Calculated properties

Q: What does r2SCAN give for hexagonal YGa2 in P6/mmm?
A: The magnetization M is 0.00 μ_B/atom.

Task: estimate the r²SCAN+D4 result for monoclinic C9H11O2N3S in Cc.
Answer: magnetization M 0.00 μ_B/atom